At the r2SCAN level, the HfZrN2(010) surface (#12) (4.8 Å film) shows an electron work function of 3.81 eV.

At the vdW-DF level, the TaWN2(100) surface (#44) (5.8 Å film) shows an electron work function of 4.27 eV.

According to PBEsol, SnSiO4 (#150) has a V/N of 19.5 Å3/atom.

According to r2SCAN+rVV10, SnPtS2Se2 (#6) has a calculated band gap of 0.41 eV.

According to PBE, InAl3O6 (#146) has a K0 of 200 GPa.

At the PBEsol level, SnGeSi6O16 (#5) shows a volumetric mass density of 2.779 g/cm3, a mean nearest-neighbor separation of 1.642 Å, an a of 15.94 Å, a unit cell dimension b of 7.174 Å, a c-axis lattice parameter of 7.194 Å and a conventional-cell β of 116.5 deg.

At the r2SCAN+D3(BJ) level, BiTeI (bismuth telluride iodide) (#156) shows a calculated largest gap near EF of 1.493 eV and a calculated electronic gap between occupied and empty levels of 1.493 eV. Experiment gives it a band gap of 0.38 eV.

According to HSEsol, a nanosheet of MoSSe (remark: doubtful) has an electron affinity of 3.71 eV.

At the HSEsol level, the (11-20) surface of CdHgSSe (P3m1) (6.5 Å film) shows a calculated lowest direct band-gap energy E_dir of 2.239 eV.

At the HSEsol level, a neutral Ge-site vacancy (VGe) in Mg2GeHfO6 (#146) (40-atom cell) shows a calculated largest gap near EF of 3.397 eV, a calculated electronic gap between occupied and empty levels of 0.000 eV, a M_tot per cell of 4 Bohr magnetons and a maximum local spin moment of 0.675 Bohr magnetons.

At the LDA (VWN) level, the gamma-molybdenum monocarbide(11-20) surface (#187) (10.2 Å film) (remark: doubtful: it includes the strain energy of another functional's geometry) shows a surface energy of 3.87 J/m².

At the optB88-vdW level, the (010) surface of TiVSi4 (Amm2) (3.5 Å film) (remark: doubtful: it includes the strain energy of another functional's geometry) shows a surface energy of 2.05 J/m².